According to HSE06, In4HgSeTe2 in P2/m has a density of states within about 0.4 eV of the Fermi energy of 0.323 states/eV per atom.
At the WC level, Ag₂BaSb₂ in I4/mmm, #139 shows a density of states within about 0.4 eV of the Fermi energy of 0.380 states/eV per atom.
At the r²SCAN level, GaIrSi in P2/m, #10 (1 + 1 superlattice) shows a density of states within about 0.4 eV of the Fermi energy of 0.305 states/eV per atom.
At the GGA-PBEsol level, BaSrHgSn in P4/mmm (1 + 1 superlattice) shows a density of states within about 0.4 eV of the Fermi energy of 0.574 states/eV per atom.
According to LDA, CoNiPt₂ in Pmmm, #47 (1 + 1 superlattice) has a density of states within about 0.4 eV of the Fermi energy of 1.399 states/eV per atom, a spin polarization near the Fermi level of -28.53 % and a maximum local spin moment of 1.795 μ_B.
At the GGA-PBEsol level, AlAu₂BaGa in P2₁/m, #11 (2 + 2 superlattice) (remark: doubtful: differences from other cells or methods may come from unequal k-meshes, smearings or other settings) shows a density of states within about 0.4 eV of the Fermi energy of 0.539 states/eV per atom.
According to LDA+SOC, HfInTi₃Zr₃ in P6̄m2, #187 (1 + 1 superlattice) has a density of states within about 0.4 eV of the Fermi energy of 1.246 states/eV per atom.
According to r²SCAN, VW3 in Immm has a density of states within about 0.4 eV of the Fermi energy of 0.435 states/eV per atom.
At the GGA-PBEsol level, ordered Pd₂Te₀.₅S₀.₅ in P3̄m1, #164 (2 + 2 superlattice) shows a density of states within about 0.4 eV of the Fermi energy of 0.529 states/eV per atom, a shear modulus (VRH average) of 22.29 GPa, a polycrystalline Young's modulus (Hill) of 63.48 GPa, a Poisson's ratio from the Hill-averaged bulk and shear moduli of 0.424, a longitudinal wave velocity of the polycrystalline aggregate of 4.249 km/s and a polycrystalline transverse sound velocity of 1.541 km/s.
At the SOGGA level, Ni₂Pd₂Si in Cmmm, #65 (1 + 1 superlattice) shows a density of states within about 0.4 eV of the Fermi energy of 0.771 states/eV per atom.
According to MS2, antiperovskite Lu3AlC in Pm-3m has a density of states within about 0.4 eV of the Fermi energy of 0.300 states/eV per atom.
According to vdW-DF-cx, HfTiCSi in Pm has a density of states within about 0.4 eV of the Fermi energy of 0.410 states/eV per atom.
At the GGA-PBEsol level, Ir₄VW in P2/c, #13 (2 + 2 superlattice) shows a density of states within about 0.4 eV of the Fermi energy of 0.889 states/eV per atom.
At the WC level, Fe4Ni2AlGa in P-4m2 (1 + 1 superlattice) shows a density of states within about 0.4 eV of the Fermi energy of 0.684 states/eV per atom, a spin polarization near the Fermi level of -23.73 % and a maximum local spin moment of 2.597 μ_B.
According to r²SCAN, ordered NbSe₀.₅S₀.₅ in Pmm2, #25 (4 + 4 superlattice) has a density of states within about 0.4 eV of the Fermi energy of 0.639 states/eV per atom.
According to LDA, FeMnNb in Imma, #74 has a density of states within about 0.4 eV of the Fermi energy of 1.427 states/eV per atom.
At the HISS level, AgAuCo₂Cu₂Sn₂ in Pmmm, #47 (2 + 2 superlattice) (remark: doubtful: the cell isn't fully relaxed) shows a density of states within about 0.4 eV of the Fermi energy of 0.221 states/eV per atom, a spin polarization near the Fermi level of -9.11 % and a maximum local spin moment of 2.049 μ_B.
According to WC, FeMoTi₆ in Pm3̄, #200 has a density of states within about 0.4 eV of the Fermi energy of 1.710 states/eV per atom.
At the r2SCAN-L level, cubic BaPbO3 in Pm-3m shows a density of states within about 0.4 eV of the Fermi energy of 0.499 states/eV per atom.
According to GGA-PBEsol, Ga₄HoY in F4̄3m, #216 (1 + 1 superlattice) has a density of states within about 0.4 eV of the Fermi energy of 1.241 states/eV per atom, a spin polarization near the Fermi level of -62.45 % and a maximum local spin moment of 3.537 μ_B.
At the WC level, FeGaMnMo in F4̄3m, #216 shows a density of states within about 0.4 eV of the Fermi energy of 0.612 states/eV per atom.
According to r²SCAN, AuLiPd in Imma, #74 (1 + 1 superlattice) has a density of states within about 0.4 eV of the Fermi energy of 0.342 states/eV per atom.
When MnS2 (Pa-3) is measured, the ordered moment is 5 μB (for Mn, 4.2 K). At the r2SCAN+D3(BJ) level, MnS₂ in P6₃/mmc, #194 (remark: doubtful: it relaxed to a cell whose proportions differ from the given one's by over 8%) shows a density of states within about 0.4 eV of the Fermi energy of 0.342 states/eV per atom, a spin polarization near the Fermi level of 67.06 % and a maximum local spin moment of 3.382 μ_B.
At the r²SCAN level, FeMn₂Mo₂ in P4/n, #85 (2 + 2 superlattice) shows a density of states within about 0.4 eV of the Fermi energy of 0.958 states/eV per atom, a spin polarization near the Fermi level of 11.98 % and a maximum local spin moment of 2.472 μ_B.
According to GGA-PBEsol, Ba₂GaHg₃Sr₂ in Pmm2, #25 (1 + 1 superlattice) has a density of states within about 0.4 eV of the Fermi energy of 0.825 states/eV per atom.
According to v2-sregTM, CoInPdTi in P4/nmm, #129 has a density of states within about 0.4 eV of the Fermi energy of 0.601 states/eV per atom, a spin polarization near the Fermi level of 18.17 % and a maximum local spin moment of 0.810 μ_B.
At the r²SCAN level, Co₃Ir₂Ni₃ in Pmn2₁, #31 (2 + 2 superlattice) shows a density of states within about 0.4 eV of the Fermi energy of 0.931 states/eV per atom, a spin polarization near the Fermi level of -46.42 % and a maximum local spin moment of 2.038 μ_B.
According to PBEsol+SOC, AgAlCo₂ in P4/mmm, #123 has a density of states within about 0.4 eV of the Fermi energy of 1.148 states/eV per atom, a maximum local spin moment of 1.076 μ_B and a maximum magnitude of the site-projected orbital moment of 0.084 μ_B.
According to rMS-RPBEl, Ag₄ScSn in F4̄3m, #216 has a density of states within about 0.4 eV of the Fermi energy of 0.636 states/eV per atom.
At the HSE06 level, Cr3Si-type PtTa₃ shows a density of states within about 0.4 eV of the Fermi energy of 0.733 states/eV per atom.
At the MS1 level, FePdNi2 in P4/mmm shows a density of states within about 0.4 eV of the Fermi energy of 0.624 states/eV per atom, a spin polarization near the Fermi level of -59.07 % and a maximum local spin moment of 3.262 μ_B.
According to optB86b-vdW, Hf₃PdPtZr₃ in R3, #146 (1 + 1 superlattice) has a density of states within about 0.4 eV of the Fermi energy of 1.114 states/eV per atom.